DFT results

ZnSi (space group R-3m), on the lattice of ZnAl | r2SCAN | mean nearest-neighbour distance 2.754 angstrom | average of the 12 shortest interatomic distances from the Si site 2.785 angstrom
hexagonal RbCuTe (space group P6_3/mmc, No. 194), in the KCuTe lattice | r2SCAN | mean nearest-neighbour distance 2.907 angstrom | average of the 12 shortest interatomic distances from the Rb site 3.592 angstrom
trigonal HfSSe (space group P3m1, No. 156), +2% (0001) biaxial strain, out-of-plane dimension fixed | r2SCAN+D3(BJ) | mean nearest-neighbour distance 2.611 angstrom | shortest S–X distance (X in the first shell) 2.559 angstrom | maximum first-shell bond length around sulfur 2.572 angstrom
BeLi2Cl4 (space group I-42m), on the lattice of BeLi2Br4 | r2SCAN | mean nearest-neighbour distance 2.202 angstrom | average distance from the Cl site to the atoms in its nearest-neighbour shell 2.063 angstrom
tetragonal MoRu2Ni2 (space group I4mm, No. 107), shear strain of +3% between the [001] and [110] directions | r2SCAN | mean nearest-neighbour distance 2.547 angstrom | shortest Ru–X distance (X in the first shell) 2.523 angstrom | maximum first-shell bond length around ruthenium 2.791 angstrom
MoAl2Cu (space group Pmmm), on the lattice of MoPt2Cu | r2SCAN | mean nearest-neighbour distance 2.700 angstrom | average of the 12 shortest interatomic distances from the Al site 2.729 angstrom
HfZrTiS6 (space group Cm), +2.4% uniaxial strain along [010], other dimensions held | r2SCAN+D3(BJ) | mean nearest-neighbour distance 2.484 angstrom | shortest Zr–X distance (X in the first shell) 2.529 angstrom | maximum first-shell bond length around zirconium 2.582 angstrom
MgAgBr3 (space group R-3), on the lattice of MgAgCl3 | r2SCAN | mean nearest-neighbour distance 2.537 angstrom | average of the 3 shortest interatomic distances from the Br site 2.563 angstrom
tetragonal LaCuGa6 (space group P4/mmm, No. 123), in the LaAgGa6 lattice | r2SCAN | mean nearest-neighbour distance 2.654 angstrom | average of the 8 shortest interatomic distances from the Cu site 2.610 angstrom
cubic Ba2AlTaO6 (space group Fm-3m, No. 225), +1.5% uniaxial deformation along [001], cell otherwise fixed | r2SCAN | mean nearest-neighbour distance 2.155 angstrom | shortest Ta–X distance (X in the first shell) 2.017 angstrom | maximum first-shell bond length around tantalum 2.024 angstrom
orthorhombic CdGePSb (space group I2_12_12_1, No. 24), in the CdGePAs lattice | r2SCAN | mean nearest-neighbour distance 2.408 angstrom | average of the 4 shortest interatomic distances from the Sb site 2.607 angstrom
orthorhombic Rb2ZnO2 (space group Ibam, No. 72), in the K2ZnO2 lattice | r2SCAN | mean nearest-neighbour distance 2.247 angstrom | average of the 10 shortest interatomic distances from the Rb site 2.975 angstrom
tetragonal YNi2Al (space group P4/mmm, No. 123), in the ScNi2Al lattice | r2SCAN | mean nearest-neighbour distance 2.534 angstrom | average of the 14 shortest interatomic distances from the Y site 2.882 angstrom
orthorhombic Ta4WMoAg2 (space group Amm2, No. 38), in the Ta4WMoRu2 lattice | r2SCAN | mean nearest-neighbour distance 2.734 angstrom | average of the 8 shortest interatomic distances from the Ag site 2.805 angstrom
Al4C2SSe (space group I-4), +5.4% shear strain between [100] and [001] | r2SCAN | mean nearest-neighbour distance 2.066 angstrom | shortest Se–X distance (X in the first shell) 2.438 angstrom | maximum first-shell bond length around selenium 2.500 angstrom
trigonal NaAgPtBr6 (space group P312, No. 149) | HSE06 | mean nearest-neighbour distance 2.590 angstrom | lattice parameter along the a axis 7.017 angstrom | c 6.475 angstrom | average distance from the Br site to the atoms in its nearest-neighbour shell 2.475 angstrom
rhombohedral ScSbFe2O6 (space group R3, No. 146), in the ScSbNi2O6 lattice | r2SCAN | mean nearest-neighbour distance 1.993 angstrom | average of the 6 shortest interatomic distances from the Fe site 2.115 angstrom
monoclinic GaTe (space group C2/m, No. 12), +4.5% uniaxial deformation along [010], cell otherwise fixed | r2SCAN+D3(BJ) | mean nearest-neighbour distance 2.548 angstrom | shortest Te–X distance (X in the first shell) 2.645 angstrom | maximum first-shell bond length around tellurium 2.720 angstrom
tetragonal MgZnGe2As4 (space group I-4, No. 82), in the MgZnSi2As4 lattice | r2SCAN | mean nearest-neighbour distance 2.421 angstrom | average of the 4 shortest interatomic distances from the Ge site 2.405 angstrom
orthorhombic MoNi3 (space group Pmmm, No. 47), in the MoPt3 lattice | r2SCAN | mean nearest-neighbour distance 2.698 angstrom | average of the 12 shortest interatomic distances from the Ni site 2.787 angstrom
rhombohedral NaFeO3 (space group R-3c, No. 167), in the NaRuO3 lattice | PBEsol | mean nearest-neighbour distance 1.996 angstrom | average of the 6 shortest interatomic distances from the Fe site 1.908 angstrom
orthorhombic WRu2Ag (space group Ama2, No. 40), in the WRu2Ir lattice | r2SCAN | mean nearest-neighbour distance 2.655 angstrom | average of the 12 shortest interatomic distances from the Ag site 2.724 angstrom
orthorhombic GaAl4P5 (space group Imm2, No. 44), in the GaAl4As5 lattice | r2SCAN | mean nearest-neighbour distance 2.457 angstrom | average of the 4 shortest interatomic distances from the P site 2.458 angstrom
rhombohedral SnGe3S2Se2 (space group R3m, No. 160), -1.5% (0001) biaxial strain, out-of-plane dimension fixed | PBEsol | mean nearest-neighbour distance 2.649 angstrom | shortest Se–X distance (X in the first shell) 2.652 angstrom | maximum first-shell bond length around selenium 2.878 angstrom